First-principles data

- monoclinic Li₂CaB₄C₄ (P2/c): r2SCAN+rVV10 energy of formation -0.41 eV/atom
- trigonal Mn₂FeN₃ (P3̄m1): r²SCAN largest atomic moment 3.36 μB, magnetisation 0.00 T, size of the spin polarisation at Fermi level 0.00 %, lead of parallel spins over the best other order -191 meV per magnetic atom